Computed values

Crystal	Case	Functional	Remark	Result
near-interfacial silicon vacancy in a SiO2/Si0.75Ge0.25 heterostructure ((110) orientation, Si0.75Ge0.25 strained in plane to match silicon)	2.9 Å into the Si0.75Ge0.25 from interface 1, at a site bonded to 2 Ge + 2 Si, Fermi level at the VBM of Si0.75Ge0.25, against Si	HSE06	one site in one model; not checked against measurements	E_f (q = -2) 4.34 eV
vacant O site near the boundary between non-crystalline La2O3 and non-crystalline SiO2	1.5 Å into the amorphous La2O3 from interface 2, at a site bonded to 4 La, Fermi level at the VBM of amorphous La2O3, against O2 molecules	HSE06	one site in one model; a lower electronic state wasn't relaxed; not converged with the cell's size; not checked against measurements	E_f (q = 0) 6.12 eV
CH3CH2O* on PF3-precovered Mo(110), 3.6 PF3 nm⁻²	1.12 nm² cell	optB88-vdW//rev-vdW-DF2	the same calculation in rev-vdW-DF2 missed its lab check on clean surfaces	formation energy E_f with respect to gaseous CH4, H2O and H2 -0.44 eV; ΔΔE_ads vs. clean surface (positive = weaker binding) -0.18 eV
O interstitial near the amorphous Al2O3/monolayer MoS2 interface	5.5 Å into the amorphous Al2O3 from interface 1, bonded to 2 Al + 1 O at charge +1, bonded to 3 Al at charge -2, Fermi level at the VBM of monolayer MoS2, against O2 molecules	r²SCAN+rVV10	one site in one model; not converged with the cell's size; its depth differs with its charge; not checked against measurements	E_f (q = -2) 1.55 eV
interstitial H near the nitrided SiO2/4H-SiC(11-20) interface	1.4 Å into the amorphous SiO2 from interface 1, bonded to 1 N at charge +1, bonded to 1 Si at charge -1, Fermi level at the VBM of 4H-SiC, against H2 molecules	HISS	one site in one model; its depth differs with its charge; not checked against measurements	E_f (q = +1) -1.78 eV
vacant O site near the boundary between non-crystalline Y2O3 and non-crystalline SiO2	2.7 Å into the amorphous Y2O3 from interface 1, at a site bonded to 4 Y, Fermi level at the VBM of amorphous Y2O3, against O2 molecules	HISS	one site in one model; the defect moves or rebonds away from this site; a lower structure may be missing; not checked against measurements	E_f (q = +2) -2.40 eV
C2H5 adsorbed on Ir(111) precovered with 2.5 Me-amd per nm²	1.61 nm² cell, Me-amd: N,N'-dimethylacetamidinate	r²SCAN+rVV10//rev-vdW-DF2	the same calculation in rev-vdW-DF2 missed its lab check on clean surfaces	ΔE_form (ref. CH4(g) and H2(g)) 0.83 eV
Ru(acac)(CO) adsorbed on Al/Ru-terminated RuAl(110)	acac: acetylacetonate	RPBE//rev-vdW-DF2	the same calculation in rev-vdW-DF2 missed its lab check	E_f (vs. Ru(s), CH4(g), H2O(g), H2(g)) 8.34 eV
O interstitial near the amorphous HfO2/amorphous InGaZn4O7 interface	0.1 Å into the amorphous HfO2 from interface 2, bonded to 1 O at charge +2, bonded to 2 Hf + 1 In at charge -2, Fermi level at the VBM of amorphous InGaZn4O7, against O2 molecules	r2SCAN	one site in one model; the defect moves or rebonds away from this site; its depth differs with its charge; not checked against measurements	E_f (q = -1) 1.92 eV
Ti(CH3)2 on the mixed silicon/titanium-terminated Ti5Si3 (0001) surface	-	RPBE//rev-vdW-DF2	the same calculation in rev-vdW-DF2 missed its lab check; the program warned about an electronic state	formation energy referenced to solid Ti and gas-phase CH4 and H2 0.49 eV
a Si vacancy near the interface of SiO2 on relaxed Si0.5Ge0.5(001)	4.9 Å into the Si0.5Ge0.5 from interface 2, at a site bonded to 2 Ge + 2 Si, Fermi level at the VBM of Si0.5Ge0.5, against Si	r2SCAN	one site in one model; the defect moves or rebonds away from this site; its rebonding leaves an atom further out short of a bond; not checked against measurements	E_f (q = -2) 2.77 eV
hydrogen interstitial (H_i) in the vicinity of the Si(001)–SiO2 interface (structural model 2)	3.9 Å into the amorphous SiO2 from interface 1, bonded to 1 H at charge +1, bonded to 1 H at charge -1, Fermi level at the VBM of Si, against H2 molecules	r2SCAN	one site in one model; its rebonding leaves an atom further out short of a bond; the defect moves or rebonds away from this site; not checked against measurements	E_f (q = +1) -0.20 eV; E_f (q = 0) -0.23 eV; E_f (q = -1) 0.43 eV
Ni(CO)3 adsorbed on Ni(111)	-	r²SCAN+rVV10//rev-vdW-DF2	the same calculation in rev-vdW-DF2 missed its lab check; some starts fell apart, so it may be short-lived	E_f (vs. Ni(s), CH4(g), H2O(g), H2(g)) 4.08 eV
W(CO)4(ads) on W(110)	-	rev-vdW-DF2	this method missed its lab check; a ligand is bound by another atom than usual	E_f (vs. W(s), CH4(g), H2O(g), H2(g)) 3.44 eV
interstitial H near the interface of HfO2/SiO2 on Si0.75Ge0.25(001) strained to Si	1.4 Å into the amorphous SiO2 from interface 1, the upper (001) face of Si0.75Ge0.25 against SiO2, bonded to 2 Si at charge +1, bonded to 1 Si at charge -1, Fermi level at the VBM of Si0.75Ge0.25, against H2 molecules	r2SCAN	one site in one model; its depth differs with its charge; not checked against measurements	E_f (q = +1) 0.94 eV
atomic Pt adsorbed on Si-terminated PtSi(011) (axes b < a < c) precovered with 5.1 Cl per nm²	1.58 nm² cell	optB88-vdW//rev-vdW-DF2	the same calculation in rev-vdW-DF2 missed its lab check on clean surfaces; the surface itself rearranges	formation energy relative to the Pt bulk phase 0.92 eV; ΔΔE_ads vs. clean surface (positive = weaker binding) 0.42 eV